[r2SCAN+D3(BJ)-ATM] monoclinic Sc2AlNbO7 in Cm, No. 8, neutral missing O atom (site 2 of 5), 33 atoms per supercell: calculated widest DOS gap near the Fermi level EF = 2.911 eV, calculated gap between the highest occupied and lowest unoccupied levels = 1.570 eV